Sn3CGe2 [P3m1, trigonal]; PET-OMat-S (machine-learned potential); E_f: 0.48 eV per atom
Ti3C2 MXene [P6_3/mmc, hexagonal]; MACE-MPA-0 (machine-learned potential); E_f: -0.73 eV per atom
ordered RuCl1.5Br1.5 [Pm, monoclinic]; LDA (remark: doubtful: it includes the strain energy of another functional's geometry); E_f: -0.69 eV per atom
Al5N2PAs2 [R3m, rhombohedral]; PET-OMAD-S (machine-learned potential); E_f: -0.51 eV per atom
TiPd6Ge3Si3 [P-6m2]; r2SCAN (remark: doubtful: it includes the strain energy of another functional's geometry); E_f: -0.28 eV per atom
ordered Mg0.75Zn0.25O [Pm-3m, cubic]; SevenNet-l3i5 (machine-learned potential); E_f: -2.35 eV per atom
ordered W0.5Mo0.5N [P3m1, trigonal]; PET-OMAD-S (machine-learned potential); E_f: -0.50 eV per atom
BiTaO4 [Pmn2_1, orthorhombic]; rSCAN (remark: doubtful: it includes the strain energy of another functional's geometry); E_f: -2.27 eV per atom
NiCu3 [Cmmm]; PBE (remark: doubtful: it includes the strain energy of another functional's geometry); E_f: 0.02 eV per atom
ordered Ga0.75In0.25As [P3m1, trigonal]; PBEsol; E_f: -0.25 eV per atom
La3Au3As4 [I-43d, cubic]; MACE-MPA-0 (machine-learned potential); E_f: -0.93 eV per atom
ordered In0.5Ga0.5Sb [P3m1, trigonal]; PBEsol (remark: doubtful: it includes the strain energy of another functional's geometry); E_f: -0.08 eV per atom